DFT results

| crystal | case | theory | remark | result |
|---|---|---|---|---|
| clean Ir(111) | F atom (bonded to C; one of 3 alike) of intact adsorbed CF3, surface coverage 0.98 nm⁻² | RPBE ΔSCF on r²SCAN+rVV10 geometries | its lab check passed, but had no case like this | fluorine 1s electron binding energy below the Fermi level after calibration against a single experimental peak 685.55 eV |
| clean (110) surface of RuAl | F atom (in F3Si; bonded to Si; one of 2 alike) of reacted SiF4 (split into F3Si (on Ru) and F (on Al and Ru)), surface coverage 1.00 nm⁻² | RPBE ΔSCF on r²SCAN+rVV10 geometries | its lab check passed, but had no case like this; other products may be lower | fluorine 1s electron binding energy below the Fermi level after calibration against a single experimental peak 685.18 eV |
| a-HfO₂ on a-InGa₃Zn₂O₈ | added F atom (bonded to 1 Ga at 1.92 Å, 1 Zn at 1.96 Å and 1 Hf at 2.60 Å; 0.8 Å into the amorphous InGa3Zn2O8 from the interface) at an O vacancy with added F (charge +1; 0.8 Å into the amorphous InGa3Zn2O8 from the interface) in a stack | HSE06 ΔSCF | atoms' shifts narrowly missed their lab check; one small model of the interface; includes a wider rearrangement of the stack | F 1s core-level binding energy referenced to the a-InGa₃Zn₂O₈ VBM (calibrated against one experimental line) 683.37 eV |
| clean Co(0001) | F atom (bonded to 3 Co of the surface; one of 2 alike) of reacted F2 (split into 2 × F (on Co)), surface coverage 1.19 nm⁻² | PBEsol ΔSCF on r²SCAN+rVV10 geometries | its lab check passed, but had no case like this; other products may be lower | fluorine 1s electron binding energy below the Fermi level after calibration against a single experimental peak 683.86 eV |
| bare W(110) | F atom (bonded to 2 W of the surface) of reacted MoF6 (split into F4Mo (on W) and 2 × F (on W)), coverage 0.88 per nm² | r²SCAN ΔSCF on r²SCAN+rVV10 geometries | its lab check passed, but had no case like this; other products may be lower | fluorine 1s electron binding energy below the Fermi level after calibration against a single experimental peak 684.35 eV |
| clean CoSi₂(111) with the surface stacking sequence Si/Co/Si | F atom (bonded to Ti; F-Ti 1.77 Å) of intact adsorbed TiF4, surface coverage 0.91 nm⁻² | PBEsol ΔSCF on r²SCAN+rVV10 geometries | its lab check passed, but had no case like this | fluorine 1s electron binding energy below the Fermi level after calibration against a single experimental peak 684.07 eV |
| amorphous SiO2 with 4.1 Si-CH3 per nm² | F atom (in F2N; bonded to N; one of 2 alike) of reacted NF3 (split into CH3F2N (with CH3 from the slab, with no bond to the surface) and F (on Si)), coverage 0.69 per nm² | HSE06 ΔSCF on r²SCAN+rVV10 geometries | its lab check passed, but had no case like this; one small patch, and a learned potential made the glass; other products may be lower | F 1s core-level binding energy (CLBE, from the surface's pre-adsorption vacuum level, aligned to one measured peak) 692.49 eV |
| TiN(111) with a mixed O/OH termination (O:OH = 2:1) filling all sites of the next N layer | F atom (bonded to Ti of the surface) of adsorbed atomic F, surface coverage 1.08 nm⁻² | PBEsol ΔSCF on r²SCAN+rVV10 geometries | its lab check passed, but had no case like this; an idealized termination; a bond of the surface opens; the hole is probably overscreened in this small cell | fluorine 1s electron binding energy below the Fermi level after calibration against a single experimental peak 685.24 eV |
| Ru(0001) with one fcc-bound H atom per top-layer Ru atom | F atom (bonded to Ru of the surface; F-surface Ru 2.10 Å) of reacted ClF3 (split into ClF2 (on Ru) and F (on Ru)), surface coverage 0.99 nm⁻² | PBEsol ΔSCF on r²SCAN+rVV10 geometries | its lab check passed, but had no case like this; other products may be lower | fluorine 1s electron binding energy below the Fermi level after calibration against a single experimental peak 682.71 eV |
| fluorinated monoclinic HfO₂(1̄11) with a surface F density of 18.3 × 10¹⁴ cm⁻² | surface F atom (bonded to Hf; 0.5 Å below the adsorbate-free surface's top heavy atom) beside intact adsorbed Mo(CO)6, surface coverage 0.76 nm⁻² | HSE06 ΔSCF on r²SCAN+rVV10 geometries | its lab check passed, but had no case like this; the surface is metastable, as it has a lower form; a bond of the surface opens | F 1s core-level binding energy (CLBE, from the surface's pre-adsorption vacuum level, aligned to one measured peak) 691.08 eV |
| fluorinated α-Al2O3(0001), with 15.3 bridging F per nm² | surface F atom (bonded to 2 Al; level with the surface's top heavy atom; one of 21 alike) | r²SCAN ΔSCF on r²SCAN+rVV10 geometries | its lab check passed, but had no case like this | vacuum-referenced F 1s core-level binding energy calibrated against one experimental peak 693.02 eV |
| SiO₂/4H-SiC(11̄00) | added F atom (bonded to 1 Si at 1.59 Å; 1.1 Å into the amorphous SiO2 from the interface) at a Si dangling bond (backed by three C) with added F (charge 0; 0.3 Å into the amorphous SiO2 from the interface) in a stack | HSE06 ΔSCF | atoms' shifts narrowly missed their lab check; one small model of the interface | binding energy of the fluorine 1s core level from the top of the 4H-SiC valence band, calibrated using one experimental line 684.05 eV |